Calculated properties

DFT-PBEsol predicts that ordered Mo0.5W0.5B2 [Cm] has a mean atomic volume of 9 Å^3/atom. optPBE-vdW gives Ge replacing C (GeC) in AlTa2HfC2 [P6_3/mmc] (1 of 16 replaced) (remark: doubtful: it includes the strain energy of another functional's geometry) a substitution energy of 4.3 eV. optB86b-vdW predicts that the (110) surface of HfPdAgAl [F-43m] (13.6 Å film) has a work function φ of 4.4 eV. DFT-PBEsol predicts that Ta replacing Y (TaY) (site 1 of 3) in AgY5 [P4/mmm] (1 of 20 replaced) (remark: doubtful) has a substitution energy of 1.4 eV. r2SCAN+D4 predicts that the (001) facet of lithium cadmium borate [P-1] (film thickness 11.0 Å) has an EA of 2.9 eV. DFT-r2SCAN predicts that ZrMoN2 [P-6m2] has a DOS within ~0.4 eV of E_F of 0.386 states/eV per atom. PET-MAD-S 1.6 (machine-learned potential) gives Ta replacing Hf (TaHf) in CrHfSi [Pnma] (1 of 8 replaced) a substitution energy of 0.4 eV. DFT-HSE06 predicts that the (110) facet of SnAuAg [F-43m] (film thickness 11.3 Å) (remark: doubtful: it includes the strain energy of another functional's geometry) has a γ_surf of 0.7 J m-2. DFT-r2SCAN gives the (010) facet of ZnCaAs [C2/m] (film thickness 4.2 Å) a γ_surf of 0.7 J m-2. SevenNet-0 (machine-learned potential) predicts that HgAg2SiOTe2Se [Cm] has a mean atomic volume of 27 Å^3/atom. MACE-MPA-0 (machine-learned potential) predicts that the (10-10) facet of CoFe4 [P-3m1] (film thickness 8.4 Å) has a γ_surf of 2.1 J m-2. DFT-r2SCAN predicts that a neutral P vacancy (VP) (site 2 of 4) in ordered In0.25Al0.75P [R3m] (simulation box of 32 atoms) has an average outward breathing displacement of the defect's nearest neighbours of -0.107 Å and a greatest distance moved by any host atom of 0.353 Å. r2SCAN+D4 predicts that a neutral P vacancy (VP) (site 2 of 3) in ordered InP0.375As0.625 [R3m] (48-atom host supercell, chemical potentials taken from the elemental phases) (remark: doubtful: it includes the strain energy of another functional's geometry) has an E_f of 2.9 eV. MACE-MPA-0 (machine-learned potential) predicts that CoRuHfSc [P4mm] (remark: without LO-TO splitting) has a maximum zone-center phonon frequency (no LO-TO splitting) of 241 1/cm. PET-MAD-S 1.6 (machine-learned potential) gives Al2AgAu2Mg [P-3m1] a compression modulus of 96 GPa. DFT-r2SCAN predicts that MnScGe [P4/nmm] has a calculated band gap E_g of 0.0 eV.